Calculated properties

Compound  System  Method  Remark  Log10 of the prefactor of the reaction from the adsorbed state in s⁻¹ (250 °C)  Log10 of the rate constant of the reaction from the adsorbed state in s⁻¹ (250 °C)
amorphous HfO2 with 6.7 OH per nm², carrying the product of Mo(cht)(CO)3 → Mo(cht)(CO)2* + CO  reaction Mo(cht)(CO)2* + H2 → MoH(CO)2(cht·H)*, 1.19 nm² cell, gas at 10 Pa  transition-state theory on r²SCAN+rVV10  not checked against measurements; a barrierless path may exist; a lower path may exist; one patch of a glass that a learned potential made; the precursor's own reaction is doubtful; the reference surface relaxed to a lower form; the saddle may be that of another motion; the surface rearranged as it relaxed  12.9  -3.5